{"formula": "YPtIn", "sg": "P-62m", "xc": "DFT-r2SCAN", "volume [Å3/atom]": 21.7}
{"formula": "NaGaS2", "sg": "I-42d", "xc": "DFT-r2SCAN", "volume [Å3/atom]": 22.8}
{"formula": "γ′-Cu3Al", "xc": "DFT-r2SCAN", "volume [Å3/atom]": 12.0}
{"formula": "Ca3YTi4O12", "sg": "Pm", "xc": "r2SCAN+rVV10", "volume [Å3/atom]": 11.1}